Simulation summary

ZnAu2Ga in P63/mmc, at 10 GPa by r2SCAN => cell length a 4.239 Å, c 8.353 Å, calculated density 13.52 g/cm³, average distance from each atom to its closest neighbor 2.619 Å, shortest Ga–X distance (X in the first shell) 2.564 Å, largest Ga–ligand distance in the first coordination shell 2.564 Å